Simulation summary

Compound	Method	Remark	Result	measured
trigonal BeF2(10-10)/rhombohedral InBO3(10-14) heterojunction	r²SCAN+rVV10 with HSE06 band edges	-	hole barrier from BeF2 into InBO3 -2.76 eV; electron barrier from InBO3 into BeF2 3.55 eV	-
Fe(110)/baddeleyite-structured ZrO2(−111)	r²SCAN+rVV10	this method failed a lab check: a work of adhesion's change between two substrates	ideal work of separation 1.67 J m⁻²; adhesion work (no more than twice the surface energy of the metal) 1.67 J m⁻²; equilibrium wetting angle θ_eq 114 degrees	Fe on ZrO2: work of adhesion = 1.37 J/m² (liquid metal, in Ar + H2, sessile drop contact angle)
orthorhombic CsPbBr3(010) covered by rock-salt KH(110), coincidence cell 2	r²SCAN+rVV10	-	ideal work of separation 0.928 J m⁻²; closest atomic contact across the interface 1.95 Å; interfacial dipole -3.40 eV	-
P63/mmc Ta2GaC(0001) on P63mc AlN(0001)A	r²SCAN+rVV10	-	closest atomic contact across the interface 2.08 Å; interfacial dipole 0.0991 eV	-